{"formula": "substitutional Si on Al sites at the RuAl(110)/TiN(111) interface (Ti-terminated TiN)", "case": "substituting on the most open Al site, one solute atom per 1.64 nm², matched at 13:21 surface cells, rotated by 11.3°, TiN strained by 1.7% and -1.2%", "xc": "r2SCAN meta-GGA", "remark": "not checked against measurements; an idealized interface, with no sites tried inside the TiN", "segregation energy from a substitutional site in bulk RuAl (negative if bound) [eV]": 0.08}
{"formula": "Ta substituting for Ru at the Σ3 (112)[1-10] symmetric tilt grain boundary in CsCl-type RuAl", "case": "one solute atom per 0.87 nm²", "xc": "DFT (PBEsol)", "remark": "not checked against measurements", "segregation energy from a substitutional site in bulk RuAl (negative if bound) (most stable site) [eV]": -0.74}
{"formula": "S substituting for Ru at the coincidence interface of RuAl(110) with Ta-terminated WC-type TaN(0001)", "case": "substituting on the most open Ru site, one solute atom per 1.51 nm², matched at 6:10 surface cells, rotated by 24.7°, TaN strained by 1.6% and -0.5%", "xc": "r2SCAN meta-GGA", "remark": "not checked against measurements; an idealized interface, with no sites tried inside the TaN; the solute relaxes over 1 Å off that site", "segregation energy from a substitutional site in bulk RuAl (negative if bound) [eV]": -1.39}
{"formula": "Ti substituting for Ru at the metastable form of the coincidence interface of RuAl(110) with O-terminated α-quartz SiO2(0001)", "case": "substituting for Ru 2.6 Å from the interface plane, one solute atom per 1.26 nm², matched at 10:6 surface cells, rotated by 0°, SiO2 strained by 1.1% and -1%", "xc": "r2SCAN meta-GGA", "remark": "not checked against measurements; an idealized interface, with no sites tried inside the SiO2; the partner has distorted; the clean interface may be only metastable; the host has moments that may be an artifact; the interface was relaxed in a higher electronic state", "segregation energy from a substitutional site in bulk RuAl (negative if bound) [eV]": -2.47}